{"formula": "BaO3Se (010)", "sg": "P2_1/m, monoclinic", "case": "5.6 Å film", "xc": "PET-OMAD-S (machine-learned potential)", "surface energy [J/m2]": 0.43}
{"formula": "BeGeAs2", "sg": "R3m", "case": "(11-20) surface, 3.8 Å film", "xc": "PW91", "remark": "doubtful: it includes the strain energy of another functional's geometry", "surface energy [J/m2]": 0.56}
{"formula": "tetragonal F2Mg (110)", "case": "13.1 Å film", "xc": "r2SCAN+D4", "surface energy [J/m2]": 0.85}
{"formula": "Al2GaN4Sc (110)", "sg": "P4mm, tetragonal", "case": "10.7 Å film", "xc": "DFT-LDA", "remark": "doubtful: it includes the strain energy of another functional's geometry", "surface energy [J/m2]": 1.25}
{"formula": "GaHf (11-20)", "sg": "P-6m2, hexagonal", "case": "7.8 Å film", "xc": "RPBE", "remark": "doubtful: it includes the strain energy of another functional's geometry", "surface energy [J/m2]": 1.29}
{"formula": "fluorite-type CoSi2 (110)", "sg": "Fm-3m, cubic", "case": "7.5 Å film", "xc": "DFT-LDA", "remark": "doubtful: it includes the strain energy of another functional's geometry", "surface energy [J/m2]": 2.08}
{"formula": "MoTi (110)", "sg": "C2/m, monoclinic", "case": "6.9 Å film", "xc": "DFT (PBE)", "remark": "doubtful: it includes the strain energy of another functional's geometry", "surface energy [J/m2]": 2.34}
{"formula": "GeNiSiTi (100)", "sg": "Pmn2_1, orthorhombic", "case": "3.8 Å film", "xc": "DFT (PBEsol)", "surface energy [J/m2]": 1.42}
{"formula": "hcp Hf", "sg": "P63/mmc", "case": "(10-10) surface, 11.1 Å film", "xc": "DFT (PBE)", "surface energy [J/m2]": 1.87}
{"formula": "theta-Al2O3", "sg": "C2/m", "case": "(100) surface, 17.2 Å film", "experimental value": "Al2O3 (phase not stated): mean surface energy = 0.905 J/m² (face)", "xc": "SevenNet-l3i5 (machine-learned potential)", "surface energy [J/m2]": 0.64}
{"formula": "Y3AlO6", "sg": "Cm", "case": "(010) surface, 6.9 Å film", "xc": "revPBE", "remark": "doubtful: it includes the strain energy of another functional's geometry", "surface energy [J/m2]": 0.61}
{"formula": "MoW (100)", "sg": "Cmmm, orthorhombic", "case": "6.3 Å film", "xc": "DFT (PBEsol)", "surface energy [J/m2]": 3.94}
{"formula": "BeCdSeTe (11-20)", "sg": "P3m1, trigonal", "case": "12.5 Å film", "xc": "PBE+D3(BJ)", "remark": "doubtful: it includes the strain energy of another functional's geometry", "surface energy [J/m2]": 0.46}
{"formula": "Ag3Sn", "sg": "Pmmn", "case": "(100) surface, 9.5 Å film", "xc": "PET-OMat-S (machine-learned potential)", "surface energy [J/m2]": 0.53}
{"formula": "HfN2Nb (001)", "sg": "Pmmn, orthorhombic", "case": "10.5 Å film", "xc": "DFT (PBEsol)", "surface energy [J/m2]": 2.47}
{"formula": "NSr2 (11-20)", "sg": "R-3m, rhombohedral", "case": "5.7 Å film", "xc": "DFT (PBEsol)", "surface energy [J/m2]": 0.69}
{"formula": "CaCdF4 (11-20)", "sg": "R-3m, rhombohedral", "case": "5.7 Å film", "xc": "PET-MAD-S 1.6 (machine-learned potential)", "surface energy [J/m2]": 0.77}
{"formula": "CHfOZr (11-20)", "sg": "R3m, rhombohedral", "case": "9.7 Å film", "xc": "DFT (PBEsol)", "surface energy [J/m2]": 2.79}
{"formula": "MoP2 (010)", "sg": "Cmc2_1, orthorhombic", "case": "16.7 Å film", "xc": "DFT (PBEsol)", "surface energy [J/m2]": 1.58}
{"formula": "OSSr2 (11-20)", "sg": "R-3m, rhombohedral", "case": "7.9 Å film", "xc": "PET-MAD-S 1.6+D3(BJ) (machine-learned potential)", "surface energy [J/m2]": 0.91}
{"formula": "TiSb2", "sg": "I4/mcm", "case": "(101) surface, 4.4 Å film", "xc": "r2SCAN meta-GGA", "remark": "doubtful: it includes the strain energy of another functional's geometry", "surface energy [J/m2]": 0.91}
{"formula": "B2 TiZn (110)", "case": "8.8 Å film", "xc": "PET-MAD-S 1.6 (machine-learned potential)", "surface energy [J/m2]": 2.02}
{"formula": "Ba3NNa (11-20)", "sg": "P6_3/mmc, hexagonal", "case": "8.3 Å film", "xc": "PET-OMat-S (machine-learned potential)", "surface energy [J/m2]": 0.10}
{"formula": "L10 AuPd (110)", "sg": "P4/mmm, tetragonal", "case": "10.0 Å film", "xc": "r2SCAN meta-GGA", "surface energy [J/m2]": 1.49}
{"formula": "Mo3Si8W (010)", "sg": "Immm, orthorhombic", "case": "3.9 Å film", "xc": "DFT (PBEsol)", "surface energy [J/m2]": 2.61}
{"formula": "zinc-blende AlSb (110)", "case": "13.2 Å film", "xc": "DFT (PBE)", "surface energy [J/m2]": 0.55}
{"formula": "Mg5SSe3Te (100)", "sg": "Imm2, orthorhombic", "case": "8.6 Å film", "xc": "TPSS", "remark": "doubtful: it includes the strain energy of another functional's geometry", "surface energy [J/m2]": 0.41}
{"formula": "B2Fe3Ni (110)", "sg": "Fmm2, orthorhombic", "case": "7.2 Å film", "xc": "DFT (PBEsol)", "surface energy [J/m2]": 2.88}
{"formula": "AgF6Li2 (100)", "sg": "P4_2/mnm, tetragonal", "case": "4.7 Å film", "xc": "SevenNet-0 (machine-learned potential)", "surface energy [J/m2]": 0.29}
{"formula": "Ga2Y (11-20)", "sg": "P6/mmm, hexagonal", "case": "6.3 Å film", "xc": "optB88-vdW", "remark": "doubtful: it includes the strain energy of another functional's geometry", "surface energy [J/m2]": 1.29}
{"formula": "CrCsLiO4 (110)", "sg": "F-43m, cubic", "case": "14.5 Å film", "xc": "PET-OMAD-S (machine-learned potential)", "surface energy [J/m2]": 0.30}
{"formula": "CHf4N (100)", "sg": "Cmmm, orthorhombic", "case": "7.6 Å film", "xc": "SevenNet-0 (machine-learned potential)", "surface energy [J/m2]": 1.89}